Computed values

With PBEsol+SOC, we obtain for intermetallic NbCo₄Ti₅ [P4/mmm] a density of electronic states g(E) within roughly 0.2 eV on either side of the Fermi level of 1.282 states/eV per atom and a maximum local spin moment of 0.003 Bohr magnetons.

Calculations on ScCuGe (scandium copper germanide) [P6₃/mmc] with r2SCAN-L yield a density of electronic states g(E) within roughly 0.2 eV on either side of the Fermi level of 0.385 states/eV per atom.